{"compound": "boundary diffusion of P in fcc Rh along the Σ11 (113)[1-10] symmetric tilt boundary", "method": "r²SCAN", "remark": "this method missed its lab check", "segregation energy from its most stable site in bulk Rh (negative if bound) [eV]": -0.78}
{"compound": "diffusion of Pt along the Rh(111)–α-quartz SiO2(0001) coincidence boundary, SiO2 being O-terminated", "system": "periodic interface cell with 13:4 surface cells, 13.9° between the lattices, SiO2 strain -1.5% × -1.5%", "method": "r²SCAN", "remark": "this method missed its lab check; an idealized interface", "segregation energy from its most stable site in bulk Rh (negative if bound) [eV]": -0.14}
{"compound": "N diffusion along the coincidence interface of Rh(111) with TiN(001)", "system": "periodic interface cell with 16:11 surface cells, 4.3° between the lattices, TiN strain 2.4% × -0.8%", "method": "r²SCAN", "remark": "this method missed its lab check; an idealized interface", "segregation energy from its most stable site in bulk Rh (negative if bound) [eV]": -1.17}
{"compound": "Re diffusion along the Rh(111)/Al-terminated α-Al2O3(0001) coincidence interface", "system": "periodic interface cell with 3:1 surface cells, 30° between the lattices, Al2O3 strain -2.2% × -2.2%", "method": "r²SCAN", "remark": "this method missed its lab check; an idealized interface; not relaxed in its magnetic state; the cell's two interfaces act on each other across the thin layer", "segregation energy from its most stable site in bulk Rh (negative if bound) [eV]": -0.25}
{"compound": "B diffusion along the coincidence interface of Rh(111) with N-terminated wurtzite AlN(000-1)", "system": "periodic interface cell with 4:3 surface cells, 30° between the lattices, AlN strain -0.1% × -0.1%", "method": "GGA-PBEsol", "remark": "the same calculation in r2SCAN missed its lab check; an idealized interface", "segregation energy from its most stable site in bulk Rh (negative if bound) [eV]": -0.25}